Computed values

Sr2VN3 [C2/c], (001) surface, 18.3 Å film by r2SCAN => surface formation energy 1.04 J m-2
cubic Co4GaSe8(001) slab [F-43m, cubic], 15.0 Å film by vdW-DF3-opt1 (remark: doubtful: it includes the strain energy of another functional's geometry) => surface formation energy 0.44 J m-2
orthorhombic Rb2TiF5(100) slab [Immm, orthorhombic], 10.0 Å film by PBEsol => surface formation energy 0.39 J m-2
tetragonal ordered In0.6Ga0.4Te(110) slab [I4/mmm, tetragonal], 9.1 Å film by HSE12 (remark: doubtful: it includes the strain energy of another functional's geometry) => surface formation energy 0.22 J m-2